crystal  symmetry  functional  remark  magnetic moment [μ_B/atom]
Al1 Mn10 N20 Si9  I-4, No. 82  r2SCAN  -  0.01
Bi1 Pd1 Rh1 Zn1  Cmcm, No. 63  PBEsol  -  0.00
AlSbO4  P21/c  PBE0  -  0.00
GdHg8P15  P1  r2SCAN+rVV10  the magnetic order is undecided  0.29